First-principles data

## hydrogen-passivated silicon (001) surface with 2×1 periodicity, reaction SiH3(g) + H* → SiH4(g) (abstraction by a radical) at a surface Si atom, 2.36 nm² surface cell
r2SCAN+rVV10 results
remark: not checked against measurements
reactant adsorption energy (negative if bound): -0.20 eV
reaction energy ΔE, separated reactants → separated products: -0.49 eV
reaction energy to the adsorbed product state, referenced to the separated reactants, before desorption: -0.71 eV
desorption energy of the gaseous product: 0.22 eV

## α-cristobalite SiO2(101) with 4.9 single silanols per nm², etch step (*NH)3SiF + H2O(g) → (*NH)2SiF(OH) + *NH2 (H2O breaking the Si-N back bond; NH in place of three of the site's O neighbours), 1.63 nm² cell
rev-vdW-DF2//r2SCAN+rVV10 results
remark: not checked against measurements
reactant adsorption energy before reaction (negative means binding): -0.68 eV
reaction energy ΔEr from the isolated reactants to the product: 0.06 eV
ΔE_rxn (separated reactants → product, most favourable site found): -0.48 eV

## clean surface of amorphous HfO₂, etch step *HfBr2 + HBr(g) → *HfBr2-Br + H (on 1 O) (HBr splitting its H-Br bond; once the site has reacted with 2 HBr), 1.19 nm² surface cell
RPBE//r2SCAN+rVV10 results
remark: not checked against measurements; one patch of a glass that a learned potential made
reactant adsorption energy before reaction (negative means binding): -0.23 eV

## β-Si₃N₄(0001) surface with 6.0 NH₂/nm² and 6.0 NH/nm², reaction N-H* + HfCp(NMe2)3 → N-Hf(NMe2)3* + CpH (first ligand exchange), 1.50 nm² surface cell
HSE06-D3(BJ)//r2SCAN+rVV10 results
remark: not checked against measurements
reactant adsorption energy (negative if bound): -0.86 eV
reaction energy ΔE, separated reactants → separated products: 0.17 eV
energy of reaction from isolated reactants to isolated products, at the best site identified: 0.09 eV
reaction energy to the adsorbed product state, referenced to the separated reactants, before desorption: -0.26 eV
desorption energy of the gaseous product: 0.43 eV

## Co(0001) clean surface, reaction Mo(CO)6 → Mo(CO)5* + CO* (dissociative adsorption), 0.84 nm² surface cell
RPBE//r2SCAN+rVV10 results
remark: not checked against measurements
reactant adsorption energy (negative if bound): -0.19 eV
overall reaction energy, from the separated reactants to the product: -0.32 eV

## adsorbate-free GaN(10-10), reaction SiMe3(NMe2) → SiMe3* + NMe2* (dissociative adsorption), 0.99 nm² surface cell
ωB97M-V//r2SCAN+rVV10 results
remark: not checked against measurements
reactant adsorption energy (negative if bound): -1.85 eV
overall reaction energy, from the separated reactants to the product: -2.40 eV

## Ge(100)-(2×1):H, one H per surface dimer atom, reaction Ge-H* + Hf(NMe2)4 → Ge-Hf(NMe2)3* + HNMe2 (ligand exchange on a hydrogen-ended surface), 1.28 nm² surface cell
r2SCAN+rVV10 results
remark: not checked against measurements
reactant adsorption energy (negative if bound): -0.69 eV
reaction energy ΔE, separated reactants → separated products: -0.49 eV
reaction energy to the adsorbed product state, referenced to the separated reactants, before desorption: -0.89 eV
desorption energy of the gaseous product: 0.40 eV

## clean Si(001)-2x1, reaction SnCl2(g) → SnCl2* (addition to dangling bonds; the Sn atom bridges the two sites) at neighbouring atoms of two dimers in one row (bare Ge and bare Ge), 2.36 nm² surface cell
RPBE//r2SCAN+rVV10 results
remark: not checked against measurements; one of the step's bonds has already formed
reactant adsorption energy (negative if bound): -1.31 eV

## fluorinated bixbyite In₂O₃(111) surface with 3.4 bridging F/nm², etch step *InF2 + HF(g) → *InF2-F + H (on 1 O) (HF splitting its H-F bond), 1.78 nm² surface cell
RPBE//r2SCAN+rVV10 results
remark: not checked against measurements
E_ads of the reactant (negative if bound): -0.55 eV
energy of the product state with respect to the non-interacting reactants: -0.44 eV

## bare wz-ZnO(10-10) surface, reaction MoO2Cl2 → MoO2Cl* + Cl* (dissociative adsorption), 1.34 nm² surface cell
rev-vdW-DF2//r2SCAN+rVV10 results
remark: not checked against measurements
reactant adsorption energy (negative if bound): -2.00 eV
overall reaction energy, from the separated reactants to the product: -2.64 eV

## clean NiSi(010) (Pnma setting, b the shortest axis), etch step HF(g) → F (on 1 Si) + H (on 1 Si) (HF breaking its H-F bond), 1.13 nm² surface cell
r2SCAN+rVV10 results
remark: not checked against measurements; the surface is metastable, as it has a lower form
reactant adsorption energy before reaction (negative means binding): -0.36 eV
reaction energy ΔEr from the isolated reactants to the product: -2.55 eV

## H-covered Si(001)-2×1, with one C atom just under the site, reaction H(g) + H* → H2(g) (abstraction by a radical) at a surface Si atom, 2.36 nm² surface cell
HSE06-D3(BJ)//r2SCAN+rVV10 results
remark: not checked against measurements
reactant adsorption energy (negative if bound): 0.00 eV
reaction energy ΔE, separated reactants → separated products: -0.97 eV
reaction energy to the adsorbed product state, referenced to the separated reactants, before desorption: -1.04 eV
desorption energy of the gaseous product: 0.07 eV